Calculated properties

formula & symmetry & case & functional & remark & result \\
\hline
transition state of the gas-phase protolysis MoH2(EtCp)2 + HCl → MoH(EtCp)2Cl + H2 & - & S = 0 pathway & ωB97X-D3(BJ) & - & forming-bond distance r(H–H) 0.79 Å; Mayer bond order of the nascent H–H bond 0.76 \\
tantalum nitride & P-62m & Si_Ta center, lowest-energy inequivalent site, rich limits bounded by the elemental phases or spontaneous vacancy formation, competing compounds not considered & r2SCAN meta-GGA & not checked against measurements; may not be converged with the cell's size & defect formation energy of dissolved Si, Ta-rich chemical potentials, bulk Si reference 2.92 eV; defect formation energy of dissolved Si, N-rich chemical potentials, bulk Si reference 0.22 eV \\
thermal ALD cycle Co(CH2CHCH2)(CO)3 / purge / HCOOH / purge for Co on Co(0001) & - & doses: 10 Pa for 2 s then 100 Pa for 10 s, with 5 s purges & a mean-field microkinetic model on optB88-vdW//rev-vdW-DF2 (worse than guessing on published processes) & this model missed its lab check; the model has no sink for the precursor's carbon, so any that stays limits growth; saturation is unsure, as dense layers rebuild the surface; self-limited growth, with solid C favoured & net per-cycle Co growth at 300 °C 5.6 atoms/nm² \\
Al(N(CH3)2)3 adsorbed on Al-terminated RuAl(100) precovered with 6.2 CO per nm² & - & surface cell area 1.61 nm² & RPBE//rev-vdW-DF2 & the same calculation in rev-vdW-DF2 missed its lab check on clean surfaces; an adsorbed state may be short-lived & energy of adsorption (negative = exothermic) 0.92 eV \\
rutile tin dioxide & P42/mnm & Zn_Sn center, charge +1, spin 3/2, about Cs symmetry, nucleus: Sn with 6 O at 2.00 to 2.16 Å, 2.16 Å from the atom with the most spin, mean of 2 alike & r2SCAN on HSE06 geometries & a lower, rearranged state exists & net spin within the atom's Voronoi cell -0.007 electrons \\
tungsten carbide & P-6m2 & V_C–Br complex, Br coordinated by 6 W and 8 C & r2SCAN meta-GGA & - & Bader charge on Br -0.67 e; volume of the Br atom's Bader basin 13.5 Å3 \\
GaN(0001), with three F for every four top Ga atoms, after adsorbing 3.8 HF per nm² & - & removal of one surface atom as NH3(g), 1.05 nm² cell & rev-vdW-DF2//r2SCAN+rVV10 & not checked against measurements; a rebuilt layer, which a real surface needn't reach; an upper bound; the polar slab has an unscreened field & lowest removal energy found among the sites, with any ligands supplied by the surface 1.90 eV \\
reaction Si3H8* → SiH3SiH2* + SiH3* on Si-terminated IrSi(011) (axes b < a < c) precovered with 5.1 F per nm² & - & surface cell area 1.57 nm² & r2SCAN+rVV10//rev-vdW-DF2 & the same calculation in rev-vdW-DF2 missed its lab check on clean surfaces' barriers; a bond is so stretched that an adsorbate may be little more than its pieces; the surface itself rearranges; only an estimate, as no saddle converged; further bonds break past the saddle & activation energy of the reverse reaction from the separately adsorbed products 3.43 eV \\